Calculated properties

Compound; Space group; Method; Result
intermetallic YAu2Sn; Fm-3m, No. 225; DFT-PBEsol; ΔEf -0.72 eV atom⁻¹
Zn3InAlSe6 (zinc indium aluminum selenide); R3, No. 146; MVS; CBM effective mass 0.22 mₑ